Computed values

monoclinic Ga₂InSe₃ [Cm], two-dimensional crystal, thickness of 2 layers by rev-vdW-DF2 (remark: doubtful) -> electron affinity 4.57 eV
Fe2Ni2B3 [C2/c], P substituting for B (10-fold site), 16.7% P by DFT-LDA -> spin polarisation near the Fermi level -17.79 %, net spin moment of the cell 3.085 μB, largest spin moment on one atom 1.550 μB
α-Ga2O3 [R-3c], neutral Li interstitial, 40-atom cell, Ga-rich by DFT (PBEsol) (remark: doubtful: it includes the strain energy of another functional's geometry) -> defect formation energy 1.30 eV
orthorhombic Al₆Ir₂NiRh₃ [Pmmm] by SevenNet-l3i5 (machine-learned potential) -> volume 13.4 Å³/atom
Zn, (0001)-oriented film, thickness of about 7 Å, with substitution of the outermost Zn by Ag by RPBE (remark: doubtful) -> work function 4.41 eV
orthorhombic ordered Hf₀.₅Zr₀.₅O₂ [P2₁2₁2₁] by PBE0@PBE -> calculated band gap 6.36 eV
Fe4CoPt5 [P4/mmm], (110) surface, 3.8 Å film by EAM (force field) -> surface energy 2.74 J/m2
monoclinic ordered ZnSn₀.₅Ge₀.₅N₂ [Pc], V(Zn)[0] defect (site 2 of 2), vs. pure elements, 32 atoms/cell by r2SCAN meta-GGA (remark: doubtful: it includes the strain energy of another functional's geometry) -> defect formation energy 5.32 eV